First-principles data

When LuRu3Si2 [P6/mmm, no. 191] is calculated with a learned potential, which relaxed it where DFT didn't, the MLIP-relaxed volume is 15.57 Å^3/atom, the formation energy E_f from a purely MLIP-based relaxation is -0.604 eV atom⁻¹ and the ML-potential energy above competing phases at the potential's own optimised structure is 130 meV atom⁻¹. When Lu2PtZn [Fm-3m, no. 225] is calculated with r2SCAN meta-GGA, the electrical resistivity at 300 K is 20.9 μΩ cm. When Li3RhPd [R-3m] is calculated with r2SCAN meta-GGA, the magnetic moment per atom is 0.00 μ_B/atom. When LiGa2Al2 [I4/mmm, no. 139] is calculated with r2SCAN meta-GGA, the phonon-limited resistivity at room temperature along the most conductive direction (r2SCAN) is 5.37 μΩ cm, the ρ_max/ρ_min over crystal directions in r2SCAN is 3.07, the r2SCAN electron-phonon resistivity at 77 K in the Ziman approximation is 1.07 μΩ cm, the r2SCAN relative temperature coefficient of the electron-phonon resistivity, d(ln ρ)/dT, at room temperature is 0.37 % per K, the r2SCAN Drude scattering time τ at room temperature is 7.8 fs and the plasma energy ħω_p (r2SCAN) is 9.54 eV. When NaSbTe2 [R-3m, no. 166] is calculated with r²SCAN+rVV10, the ε(0) is 65.1. We ran r2SCAN meta-GGA on BaPbZr2O6 [R3, no. 146] and found that its magnetic moment per atom is 0.00 μ_B/atom. We ran r²SCAN+D4 on HfSe2 [R-3m] and found that its density ρ is 6.59 g/cm³ and its signed distance to the hull of all other phases (positive above) is 21 meV atom⁻¹. When HfSe2 (P-3m1) is measured, the density is 7.46 g/cm³. When TlInS2 (thallium indium disulfide) [I4/mcm, no. 140] is calculated with HSE06+D3, the enthalpy of formation is -0.63 eV atom⁻¹. When RbAlSiTe4 [Ama2, no. 40] is calculated with r²SCAN+rVV10, the density ρ is 4.16 g/cm³, the signed distance to the hull of all other phases (positive above) is -16 meV atom⁻¹ and the cohesive energy of the solid is 3.38 eV atom⁻¹. When Mg2CoMoO6 [R3, no. 146] is calculated with a learned potential, Reuss's bound at 300 K, on a structure that the potential relaxed and DFT didn't, the MLFF Reuss bound on the bulk modulus at room temperature is 128.2 GPa. We ran r2SCAN meta-GGA on KGa2Al2 [I4/mmm] and found that its r2SCAN resistivity of a square wire of width 8 nm at room temperature is 26.6 μΩ cm. We ran r2SCAN meta-GGA on LiLaSn2 [Cmcm, no. 63] and found that its density ρ is 6.27 g/cm³ and its D(EF) is 0.25 per eV per atom.